compound; symmetry; case; theory; remark; result
tetragonal Cu2AgAl3; P4/mmm; -; r2SCAN; -; density of states within about 0.4 eV of the Fermi energy 0.290 states/eV per atom
tetragonal Pd5Ni2; I4/mmm; (100) surface plane, 4.0 Å film; PBEsol+DMFT; -; "largest long-lived d-shell local moment in the paramagnetic state 0.811 μB; max. d-shell μ_inst 1.059 μB"
tetragonal LiBaOH; P4/nmm; substitutional Mg on the Li site, 1 in 8; r2SCAN+rVV10; doubtful; "net magnetic moment of the simulation cell (spin only) 0.185 μB; largest atomic spin magnetic moment 0.006 μB"
monoclinic Pt4SSe4Te3; Pm; sheet, 1 layer; BEEF-vdW; doubtful; ionisation energy 5.29 eV